DFT results

Task: estimate the r²SCAN on r²SCAN+rVV10 geometries result for an F atom (in C5HF6O2; bonded to C; one of 6 alike) of reacted hexafluoroacetylacetone (enol) (split into C5HF6O2 (on Sn) and H (on O)) on bare rutile SnO2(110) (coverage 0.78 per nm²) (remark: other products may be lower).
Answer: Bader charge of F (ground state) -0.65 e, Bader charge of F (with the core hole, counting its charge) 0.07 e, adsorbate's gain of Bader electrons with the core hole (which overstates the charge transfer) 0.13 and range of the initial-state F 1s shifts over the like atoms (highest less lowest) 0.15 eV

Q: What does ωB97M-V/SMD//B3LYP-D4 give for acid-promoted hydrolysis of the Ge–N linkage in GeF₃-NH₂, a molecular model of surface-oxidised germanium nitride, by H₃O⁺ in the aqueous phase (3 further explicit waters, etchant at 1 mol/L, associative path) (remark: this method missed its lab check)?
A: The gas-phase electronic part of the Gibbs energy barrier at 25 °C is 154.3 kJ/mol, the continuum solvation part of the Gibbs energy barrier at 25 °C is -46.0 kJ/mol, the zero-point part of the Gibbs energy barrier at 25 °C is -5.9 kJ/mol, the thermal enthalpy part of the Gibbs energy barrier at 25 °C is -0.5 kJ/mol and the entropic (-TΔS) part of the Gibbs energy barrier at 25 °C is -0.8 kJ/mol.

Task: estimate the r²SCAN result for Mg_Si in RhSi (rhodium silicide) [Pnma, orthorhombic] (rich limits set by the pure elements or spontaneous vacancies, ignoring other compounds) (remark: not checked against measurements).
Answer: solution energy (Rh-rich, Mg from bulk Mg) -0.25 eV and solution energy (Si-rich, Mg from bulk Mg) 1.45 eV

Q: What does HSE06 ΔSCF on r²SCAN+rVV10 geometries give for a C atom (in C5H2F6O2; bonded to O and 2 C, and to O of the surface) of reacted hexafluoroacetylacetone (enol) (turned into C5H3F6O3 (with OH from the slab, on Ge)) on OH/H-terminated Ge(100)-(2×1) (one of each per dimer, all OH on the same side of the dimer row) (coverage 0.78 per nm²) (remark: its lab check passed, but had no case like this; other products may be lower)?
A: The core-level C 1s binding energy (from the vacuum level of the adsorbate-free surface, calibrated to one measured line) is 293.31 eV.

Q: What does rev-vdW-DF2 give for the reaction Al(N(CH3)2)3Br* → Al(N(CH3)2)2Br* + N(CH3)2* on Al-terminated D023-ZrAl3(110)?
A: The Al-N distance in the transition state (breaking bond) is 2.74 Å, the magnitude of the transition state's imaginary frequency (rigid slab) is 74 cm-1, the net Bader charge on the adsorbate in the transition state is -1.64 e and the zero-point correction to the forward barrier is -0.05 eV.

Q: What does rev-vdW-DF2 give for a bilayer of HfSSe (S-Hf-Se from the bottom) on HfSe2 sliding from AbC AcB to AbC BaC stacking (sites lettered from the bottom, anions in capitals, strained to a common lattice) (remark: not checked against measurements; sensitive to the choice of valence shells)?
A: The interlayer binding energy (in AbC BaC stacking) is 18.01 meV/Å², the sliding barrier (out of AbC BaC stacking) is 12.93 meV per unit cell, the sliding barrier per area (out of AbC BaC stacking) is 1.089 meV/Å², the sliding barrier (out of AbC AcB stacking) is 11.60 meV per unit cell and the peak interlayer shear stress (out of AbC BaC stacking) is 249 MPa.

Q: What does PBEsol on HSE06 geometries give for Nb on Hf's site next to S on O's site in monoclinic HfO2 [P21/c] (charge -1, spin 1, on the O site with 3 Hf at a mean 2.08 Å, about C1 symmetry, nucleus: S with 1 Nb at 2.34 Å, 3 Hf at 2.37 to 3.06 Å and 1 O at 2.69 Å, part of the defect, 2.34 Å from the atom with the most spin) (remark: the isotropic part lacks core polarization)?
A: The isotropic ³³S hyperfine coupling a is -4.21 MHz and the axial ³³S hyperfine coupling b (A∥ = a + 2b) is -0.81 MHz.

Q: What does r²SCAN give for an In DB (neighbors: 2 As, 1 O) near the Al₂O₃/InAs(001) interface (In-terminated InAs) (0.5 Å into the InAs from interface 2, the lower cation-terminated (001) face of InAs against Al2O3) (remark: one site in one model; shallow levels aren't counted; a nearby site is lower; a lower state of another sort isn't counted)?
A: The stable charge across the gap of InAs is 1 e.

Q: What does r²SCAN give for ZrN (zirconium nitride) [Fm-3m, cubic] (in compression along [110], other stresses relaxed) (remark: past the first instability in r2SCAN)?
A: The transverse strain (perpendicular to the load and to [001], at 22% compressive strain) is 13.9 %, the transverse strain (perpendicular to the load and to [001], at 24% compressive strain) is 15.2 %, the transverse strain (perpendicular to the load and to [001], at 26% compressive strain) is 16.8 %, the transverse strain (perpendicular to the load and to [001], at 28% compressive strain) is 18.6 %, the transverse strain (perpendicular to the load and to [001], at 28.5% compressive strain) is 19.5 % and the transverse strain (perpendicular to the load and to [001], at 29% compressive strain) is 19.9 %.

Q: What does HSE06 on r²SCAN geometries give for an In atom (bonded to 5 O; 3.62 Å from the defect) at an O vacancy (charge +2; the missing O was bonded to 2 Ga and 2 Zn; nearest metals Ga at 2.1 Å, Zn at 2.2 Å, Zn at 2.5 Å, Ga at 2.6 Å and Ga at 3.4 Å) in non-crystalline In–Ga–Zn oxide with [In]:[Ga]:[Zn] = 1:2:1 (remark: such values missed their lab check, which had only other elements; a learned potential made the glass)?
A: The quadrupole coupling C_Q of ¹¹⁵In is 348 MHz.

Task: estimate the DD-r²SCAN result for Mg_C-Hᵢ in C (carbon) [Fd-3m, cubic] (net spin 1 μB at charge 0 and 0 μB at charge -1).
Answer: mass-weighted displacement ΔQ between the charge states (0/-1) 0.55 amu^½ Å and largest displacement of an atom between the charge states (0/-1) 0.22 Å

Q: What does RPBE//r²SCAN+rVV10 give for the etch step (*O)3Si(NH2) + H2O(g) → (*O)3Si(OH) + NH3(g) (H2O replacing NH2) on α-cristobalite SiO2(101) with 4.9 NH2 per nm² (1.63 nm² cell) (remark: r2SCAN+rVV10 missed its lab check on barriers; the surface is metastable, as it has a lower form)?
A: The activation barrier (from the adsorbed state) is 1.47 eV, the transition-state energy (relative to the separated reactants) is 1.25 eV and the reverse barrier (from the adsorbed products) is 1.59 eV.

Task: estimate the rev-vdW-DF2 result for an ordered monolayer of the alcohol C18H38O (R-OH → RO* + ½ H2, R = octadecyl) on bare (110)-oriented RuAl surface (5.32 molecules per nm², 2 per cell) (remark: this kind of calculation missed its lab check; r2SCAN+rVV10's magnetism here may be an artefact; such tilts were far too large).
Answer: mean tilt of the tails from the surface normal 27.5 degrees

Q: What does RPBE on r²SCAN geometries give for Mo on Al's site in PtAl2 [Fm-3m] (remark: not checked against measurements)?
A: The solution energy (against bulk Mo and bulk Al) is 2.26 eV.

Q: What does HSE06 give for Ge_Y in cubic yttrium oxide (charge 0, spin 1/2, on the Y site with 6 O at a mean 2.28 Å, about C3 symmetry, nucleus: Y with 6 O at 2.24 to 2.35 Å, 3.79 Å from the atom with the most spin, mean of 3 alike) (remark: this charge is never the stable one)?
A: The net spin on the atom (in its Voronoi cell) is 0.005 electrons, the net s spin on the atom (in its PAW sphere) is 0.001 electrons, the net p spin on the atom (in its PAW sphere) is 0.003 electrons, the net d spin on the atom (in its PAW sphere) is 0.004 electrons and the net f spin on the atom (in its PAW sphere) is 0.001 electrons.

Q: What does r²SCAN-D4/SMD//B3LYP-D4 give for the aqueous reaction SiH(OH)₂-NHSiH₃ + HF + HCl (Si–N cleavage, silicon nitride cluster model) (3 further explicit waters, etchant at 1 mol/L, its parts already together, associative path) (remark: this method missed its lab check)?
A: The Gibbs energy of the reactant complex relative to the separated reactants (25 °C) is 6.2 kJ/mol, the Gibbs energy of the first transition state relative to the separated reactants (Si-F forms and H transfer, 25 °C) is 24.5 kJ/mol, the Gibbs energy of the intermediate relative to the separated reactants (adduct, 25 °C) is -26.5 kJ/mol, the Gibbs energy of the second transition state relative to the separated reactants (Si-N breaks, 25 °C) is -21.0 kJ/mol and the Gibbs energy of the product complex relative to the separated reactants (25 °C) is -73.9 kJ/mol.

Task: estimate the HSE06 result for substitutional F at the O site in a-InGaZnO with In:Ga:Zn = 1:4:1 (mean over sites) (remark: a learned potential made the glass; not checked against measurements; a lower hop is often missed; one hop doesn't show how mobile it is).
Answer: lowest single-hop barrier (charge +1, F moves to another place) 1.59 eV

Task: estimate the PBEsol ΔSCF on r²SCAN geometries result for Ta_Hf-Oᵢ in HfZrO₄ (HZO) [Pc, monoclinic] (polar orthorhombic phase, Hf and Zr in alternate (001) planes, charge -1, atom: Ta with 8 O at 1.96 to 2.29 Å, part of the defect) (remark: such values missed their lab check, which had only other elements; the frozen core may make Ta's shifts 10 to 20% too large).
Answer: core-level Ta 4f binding-energy shift (relative to Ta on Hf's site at charge +1) -0.47 eV

Task: estimate the optB86b-vdW result for a bilayer of α-In2Se3-type In2Te3 (fourfold side down) on α-In2Se3-type In2Te3 (fourfold side up) in AcBbA BaAcB stacking (sites lettered from the bottom, anions in capitals) (remark: not checked against measurements).
Answer: calculated band gap 0.40 eV

Task: estimate the PBEsol on HSE06 geometries result for Zr_In-Oᵢ in c-indium oxide (charge 0, spin 1/2, on the In site with 6 O at a mean 2.19 Å, about C1 symmetry) (remark: this charge is never the stable one).
Answer: net spin on all the In atoms 0.00 electrons, net spin on all the O atoms 1.01 electrons and net spin on all the Zr atoms -0.02 electrons

Q: What does r²SCAN+rVV10 give for Cl/Rh(111) with 1.3 Cl atoms nm⁻² adsorbed on the originally clean surface (0.75 nm² cell) (remark: its electronic state is in doubt; r2SCAN+rVV10's magnetism here may be an artefact)?
A: The mean Bader charge before the modification (surface Rh bonded to 1 Cl of the added atoms) is -0.05 e, the mean Bader charge after the modification (surface Rh bonded to 1 Cl of the added atoms) is 0.07 e, the mean length of the intact back bonds to Rh before the modification (surface Rh bonded to 1 Cl of the added atoms) is 2.668 Å and the mean length of the intact back bonds to Rh after the modification (surface Rh bonded to 1 Cl of the added atoms) is 2.693 Å.

Task: estimate the HSE06 result for Sr_Zr in m-zirconia (net spin 0 μB at charge 0 and 1 μB at charge -1, in a metastable form at charge 0) (remark: one charge is never the lowest (negative U)).
Answer: transition level above valence band (0/-1) 1.36 eV and transition level below conduction band (0/-1) 3.93 eV

Q: What does LDA give for rutile TiO2 with 1 Sr for Ti and 1 O vacancy in 12 formula units (lowest arrangement found, stress-free, space group P1, the ideal rutile cell's axes a ≤ b) (remark: the same calculation in PBEsol on the r2SCAN+rVV10 structure missed its lab check; the rutile cell is probably only metastable; the rutile cell is partly reconstructed; the rutile cell can't hold a distortion that may lower it)?
A: The optical permittivity along a is 6.31, the optical permittivity along b is 6.47 and the optical permittivity along c is 6.85.

Task: estimate the r²SCAN result for V_N + F near the Al₂O₃/GaN(0001) interface (0.9 Å into the GaN from interface 2, the N face, (000-1), of GaN against Al2O3) (remark: one site in one model; a metastable level in HSE06; the same calculation in HSE06 missed its lab check).
Answer: transition level above valence band of GaN (+1/0) 1.66 eV